At the rev-vdW-DF2 level, tricarbonyl(1,3-cyclohexadiene)ruthenium adsorbed on bare W(110) (not dissociated, surface concentration 0.88E14 cm-2) (remark: the same calculation in r2SCAN+rVV10 missed its lab check; at best metastable, as a reacted form is lower in r2SCAN+rVV10) shows an adsorption energy (negative if bound) of -5.12 eV. According to DFT-PBEsol, vacancies created by randomly removing Ru atoms in Ru2Al3 (#139) (30% of Ru sites, equivalent to 12.0 per 100 total lattice sites) has a typical distance from Ru to the nearest Ru of 2.97 Å, a typical distance from Ru to the nearest Al of 2.47 Å and a typical distance from Al to the nearest Al of 2.70 Å. According to DFT-r2SCAN, an O atom (bonded to 3 In and 1 Zn at 2.02 to 2.61 Å) in amorphous multicomponent oxide with In, Ga and Zn cations in a mole ratio of 3:1:1 (pristine, quenched model 4) (remark: such values missed their lab check; a learned potential made the glass) has a quadrupole coupling C_Q of ¹⁷O of 3.14 MHz and a field-gradient asymmetry η of 0.13. According to CCSD(T)//PBE0-D3(BJ), the gas-phase reaction Rh(MeCp)(cod) + H2 → RhH(cod) + MeCpH (cod: 1,5-cyclooctadiene) (remark: not checked against measurements) has a reaction enthalpy at 298 K of 226.5 kJ/mol. According to PBEsol ΔSCF on r²SCAN+rVV10 geometries, a C atom (bonded to 2 O and C, and to Mo of the surface) of intact adsorbed tBuCOOH on clean Mo(110) (adsorbate coverage of 0.89 per nm²) (remark: not checked against measurements) has a core-level C 1s binding-energy shift (relative to C bonded to 2 O and C in gaseous tBuCOOH, after adding the adsorbate-free surface's work function) of -3.20 eV. At the DFT-r2SCAN level, Mg on Zn's site next to W on In's site in InGaZnO4 (P2/m) (Ga and Zn ordered in rows, charge +3, on the In site with 6 O at 2.15 to 2.21 Å) (remark: such values missed their lab check, which had only other elements) shows an initial-state In 3d binding-energy shift from the perfect crystal (one atom 2.9 Å from the defect's centre) of 1.20 eV, an initial-state In 3d binding-energy shift from the perfect crystal (one atom 3.2 Å from the defect's centre) of 1.31 eV, an initial-state Zn 2p binding-energy shift from the perfect crystal (one atom 3.7 Å from the defect's centre) of 0.80 eV, an initial-state Zn 2p binding-energy shift from the perfect crystal (one atom 4.2 Å from the defect's centre) of 0.80 eV, an initial-state Ga 2p binding-energy shift from the perfect crystal (one atom 4.7 Å from the defect's centre) of 0.69 eV and an initial-state Ga 2p binding-energy shift from the perfect crystal (one atom 4.9 Å from the defect's centre) of 0.88 eV. According to r²SCAN + a Boltzmann size-effect model, LuOs2 (#194) (monocrystalline with (0001) top facet, current flow along [11-20], zero surface specularity) (remark: not checked against measurements; its bulk resistivity comes from a calculation that missed its lab check; the mean free path is too short for Boltzmann transport to be reliable) has a thin-film resistivity at 295 K (5 nm thick) of 130 μΩ cm, a thin-film resistivity at 295 K (10 nm thick) of 123 μΩ cm and a thin-film resistivity at 295 K (20 nm thick) of 120 μΩ cm. According to harmonic transition-state theory on rev-vdW-DF2, *CH3C(CH2)C(CH3)CH2O + *O → *CH3C(CH2)C(CH3)CHO + *OH on Ru(10-15) (remark: this method missed its lab check on barriers) has a log10 of the forward rate constant in s⁻¹ (200 °C, per site at unit coverages) of -4.6, a log10 of the forward rate constant in s⁻¹ (300 °C, per site at unit coverages) of -1.6, a log10 of the forward rate constant in s⁻¹ (400 °C, per site at unit coverages) of 0.6 and a log10 of the backward rate constant in s⁻¹ (300 °C, per site at unit coverages) of -5.5. According to r²SCAN-D4//ωB97X-D3(BJ), the gas-phase dissociation n-C3F7I → CF3CFCF2I + F (parent molecule: heptafluoro-1-iodopropane) (remark: not checked against measurements) has a bond dissociation energy at 0 K of 4.71 eV. According to r²SCAN+rVV10//rev-vdW-DF2, CO adsorbed on Al/Ni-terminated NiAl(110) precovered with 8.5 CO per nm² (0.94 nm² cell) (remark: the same calculation in rev-vdW-DF2 missed its lab check on clean surfaces) has an adsorption energy (negative if bound) of -0.42 eV and a change in adsorption energy from the clean surface (positive if weaker) of 1.04 eV. At the CCSD(T)//PBE0-D3(BJ) level, the gas-phase reaction MoF5(NMe2) → MoF5 + NMe2 (remark: not checked against measurements) shows a bond dissociation enthalpy at 298 K of 220.9 kJ/mol. According to PBE0-D3(BJ) on r²SCAN+rVV10 geometries, the reaction Si-F + H2O → Si-OH + HF of one molecule with one Si-F bond in FSG dielectric (SiOF) with [F] = 7 at.% (Si36F8O68) (one site selected for low TS energy, d(Si–F) = 1.58 Å, attacked Si with 1 F and 3 O neighbors, leaving F with 1 Si) (remark: the glass is a bond-switching model) has a theoretical gap of the cell at Γ (before the molecule comes) of 8.45 eV, a theoretical gap of the cell at Γ (with the molecule beside it, before it reacts) of 8.06 eV, a theoretical gap of the cell at Γ (at the transition state) of 8.43 eV and a theoretical gap of the cell at Γ (in the product) of 8.44 eV. According to DFT-r2SCAN, a free-standing 0.57 nm diameter [110] nanowire of TiN (Fm-3m) (8 atoms per repeat, as Ti4N4) (remark: magnetic here, unlike the bulk, perhaps spuriously) has a mean change in bond length on relaxing from the ideal cut of -4.1 % and a largest distance between nuclei across the wire of 4.6 Å. According to HSE06 on r²SCAN geometries, Tl_i in a-SiCN:H ([H] = 39 at.%) (charge state +1, EF at midgap, averaged over the lowest-energy site of each cell) (remark: not checked against measurements; the glass is a bond-switching model; the glass settled further in some cells) has a solution energy (against a free Tl atom) of -0.84 eV. According to DFT-HSE06, sulfur in an interstitial position in sapphire (alumina) (lowest-energy state along the hop path) (remark: a rival form or path lies close; not checked against measurements) has a lowest principal value of the elastic dipole (positive if it expands the crystal) (charge +2, Fermi level at the valence band top) of 25.7 eV, a middle principal value of the elastic dipole (positive if it expands the crystal) (charge +2, Fermi level at the valence band top) of 25.7 eV and a highest principal value of the elastic dipole (positive if it expands the crystal) (charge +2, Fermi level at the valence band top) of 43.6 eV. At the HSE06 on r²SCAN+rVV10 geometries level, a t-ZrO2 (112) slab in vacuum (P42/nmc, 8 cation layers) (Miller indices referred to a 3.6 × 3.6 × 5.2 Å cell, NH substituted for O, 1 per 37 Å² surface cell on each side) (remark: not checked against measurements; it may have no barrier to the lower form; sensitive to the arrangement of H; only metastable; the k-mesh can miss a band edge) shows an electron affinity (from the bulk band edge, mean of both faces) of 2.12 eV. At the RPBE//rev-vdW-DF2 level, Rh(acac)(CO)2 adsorbed on the Rh(211) surface (acac: acetylacetonate) (remark: the same calculation in rev-vdW-DF2 missed its lab check; some starts fell apart, so it may be short-lived) shows an adsorption energy (negative if bound) of -1.68 eV and a formation energy (against Rh(s), CH4(g), H2O(g) and H2(g)) of 8.72 eV. At the DFT-HSE06 level, ruthenium in an interstitial position in monoclinic hafnium oxide (charge +3, spin 1/2, about Ci symmetry, nucleus: Hf with 7 O at 2.03 to 2.22 Å, 3.0 Å from the atom with the most spin, mean of 2 alike) shows a net spin on the atom (in its Voronoi cell) of 0.000 electrons and a net d spin on the atom (in its PAW sphere) of -0.001 electrons. According to HSE06 (relaxed in HSE06), oxygen vacancy in amorphous In–Ga–Zn–O (In:Ga:Zn = 3:2:1) (Fermi level at the conduction band edge, relative to ½O2) (remark: a learned potential made the glass; not checked against measurements) has a standard deviation over samples of the lowest formation energy plus long-range migration barrier (charge +2) of 0.19 eV. At the r²SCAN+rVV10 level, Hf0.25Zr0.75O2 (polar orthorhombic Pca2₁) doped with Ca on 3.12% of the cation sublattice and charge-balanced by vacancies on 1.56% of O sites (cell and ions relaxed to zero stress, single Zr24Hf7CaO63 SQS cell) shows a mean Bader charge of Ca of 1.58 e, a mean Bader charge of Zr of 2.69 e, a mean Bader charge of Hf of 2.73 e and a mean Bader charge of O of -1.35 e. At the ωB97M-V//ωB97X-D3(BJ) level, gaseous Rh(CO)(PMe3)⁻ (anion of: carbonyl(trimethylphosphine)rhodium) shows a ground-state spin multiplicity of 1. According to harmonic transition-state theory on RPBE//rev-vdW-DF2, the reaction Al(EtCp)* → Al* + (EtCp)* on Al-terminated RuAl(100) (remark: DFT didn't follow the whole path) has a log10 of the forward rate constant in s⁻¹ (200 °C) of 5.4, a log10 of the forward rate constant in s⁻¹ (300 °C) of 6.4, a log10 of the forward rate constant in s⁻¹ (400 °C) of 7.2, a log10 of the backward rate constant in s⁻¹ (300 °C, per site at unit coverages) of 3.7 and a log10 of the reaction probability per collision from the gas (300 °C) of -10.7. At the PBEsol on r²SCAN geometries level, the I2 stacking fault on (0001) in rhenium (Re) (#194) (2% biaxial tensile strain in the plane) (remark: not checked against measurements) shows a fault energy of 218 mJ/m². According to transition-state theory on rev-vdW-DF2//r²SCAN+rVV10 (no better than guessing on published processes), the initial uptake of tetrakis(dimethylamido)hafnium after the inhibitor N,N-dimethylaniline (100 Pa; a layer with a one-molecule gap in each cell wherever it stays) on bare Ru(0001) surface relative to amorphous HfO2 with 6.7 OH nm⁻² (at 10 Pa precursor) (remark: this method missed its lab check on sticking probabilities; first steps on ideal surfaces, not a film's selectivity; one patch of a glass that a learned potential made; this approach missed its lab check on selectivity; uptake on Ru(0001) may be too high) has a log10 of the uptake rate on Ru(0001) over that on HfO2 (150 °C) of 0.0, a log10 of the uptake rate on Ru(0001) over that on HfO2 (250 °C) of 0.0 and a log10 of the uptake rate on Ru(0001) over that on HfO2 (350 °C) of 0.2. At the DFT-r2SCAN level, an O_3≡Si• defect near the SiO2/Si(001) interface (model 2) (2.6 Å into the amorphous SiO2 from interface 1, EF at the VBM of Si, vs. H2 molecules) (remark: one site in one model; not checked against measurements) shows a formation energy from the H-passivated site (charge 0) of 1.92 eV and a formation energy from the H-passivated site (charge -1) of 3.17 eV. According to DFT-PBEsol, carbon in an interstitial position in bcc tantalum (lowest-energy state along the hop path) (remark: this method missed its lab check) has a lowest principal value of the elastic dipole (positive if it expands the crystal) of 7.2 eV, a middle principal value of the elastic dipole (positive if it expands the crystal) of 7.2 eV and a highest principal value of the elastic dipole (positive if it expands the crystal) of 16.5 eV. According to CCSD(T)//ωB97X-D3(BJ), the gas-phase dissociative electron attachment e⁻ + GeBrI → GeI + Br⁻ (remark: not checked against measurements) has a thermochemical threshold energy at 0 K of 0.03 eV. At the r²SCAN-D4//ωB97X-D3(BJ) level, the gas-phase ion-pair formation e⁻ + Hf(MeCp)2Me → Hf(MeCp)Me⁺ + MeCp⁻ + e⁻ (remark: not checked against measurements) shows a thermochemical threshold energy at 0 K of 8.90 eV. At the vdW-DF2 level, atomic Cl adsorbed on bare WC(0001), ending in W (1.14 adsorbates per nm²) (remark: the same calculation in r2SCAN+rVV10 missed its lab check) shows an adsorption energy (negative if bound) of -3.95 eV and an adsorption energy (against half a free Cl2 molecule) of -2.81 eV. According to LC-ωPBE-D3(BJ)/SMD//B3LYP-D4, Si–H bond scission by HF2⁻(aq) in the Si(OSiH3)(SiH3)2–H cluster representing the native oxide of Si (plus 3 explicit H2O, etchant conc. 1 M, proceeding associatively) (remark: this method missed its lab check; no saddle was found, so a constrained structure stands in for it) has a Gibbs energy of the first transition state relative to the separated reactants (Si-F forms, 25 °C) of 86.6 kJ/mol. According to r²SCAN+rVV10, Cl on Se's site in cristobalite-like GeSe2 (I-42d) has a Bader charge of the Cl atom (defect charge +1) of -0.52 e, a Bader charge of the Cl atom (defect charge 0) of -0.55 e and a Bader charge of the Cl atom (defect charge -1) of -0.57 e. According to DFT-r2SCAN, an O atom (bonded to 4 Zn; to 5 Zn without the defect; 3.43 Å from the defect) at an O vacancy holding one H (charge +1; as H on metal; the missing O was bonded to 4 Zn; nearest metals Zn at 1.9 Å, Zn at 2.0 Å, Zn at 2.0 Å, Zn at 2.8 Å and Zn at 3.1 Å) in amorphous In-Zn oxide (In:Zn = 1:5) (remark: not checked against measurements; a learned potential made the glass; without the cell's charged background, about 0.2 eV higher per unit of positive charge; with the core hole its sign may differ) has an initial-state O 1s binding-energy shift (relative to its element's mean in the defect-free film) of 0.02 eV and an initial-state O 1s binding-energy shift (relative to the same atom without the defect) of -0.07 eV.